| Crystal | System | Method | Remark | Result |
|---|---|---|---|---|
| the reactant complex of the gas-phase abstraction SiH4 + O → SiH3 + OH | triplet | r2SCAN-D4//ωB97X-D3(BJ) | not checked against measurements | ΔH(298 K) relative to separated reactants -2.0 kJ/mol |
| *CH₂C(CH)C(CH₂)O → *CH₂C(C)C(CH₂)O + *H over Ru(101̄1) | - | RPBE//rev-vdW-DF2 | not checked against measurements | reaction energy E_rxn, non-interacting separate adsorbates -0.32 eV |